Simulation summary

Cu2NiN2F4 [P2/m, #10] was studied in r²SCAN+rVV10 (remark: the magnetic order is undecided), where its magnetic moment per atom equals 0.22 Bohr magnetons per atom.

Sr2Sc2O5 [Pnna, #52] was studied in r2SCAN, where its magnetic moment per atom equals 0.00 Bohr magnetons per atom.

SbBSeS3 [P-1] was studied in r²SCAN+rVV10, where its magnetic moment per atom equals 0.00 Bohr magnetons per atom.

Within r2SCAN, LiIn2Si2N5 [Cmc21, #36] is found to have a magnetic moment per atom of 0.00 Bohr magnetons per atom.

V4Pt5Ge5 [I-4, #82] was studied in r2SCAN, where its magnetic moment per atom equals 0.00 Bohr magnetons per atom.

Cu2TaO4 [Cc] was studied in r2SCAN, where its magnetic moment per atom equals 0.04 Bohr magnetons per atom.

Within r2SCAN, PmP2O6Br [P43212, #96] (remark: 4f moments left out) is found to have a magnetic moment per atom of 0.00 Bohr magnetons per atom.

Within r2SCAN, Y6B [R-3m] (remark: the magnetic order is undecided) is found to have a magnetic moment per atom of 0.47 Bohr magnetons per atom.